Calculated properties

crystal & space group & system & theory & work function [eV] & experimental value \\
\hline
CoFe & - & (110) film, about 8 Å thick, with Ga for the outermost Fe & PBEsol & 4.78 & - \\
orthorhombic NiSi(100) slab & Pnma, orthorhombic & film thickness 5.2 Å & LDA & 5.12 & NiSi (Pnma): work function = 4.82 eV \\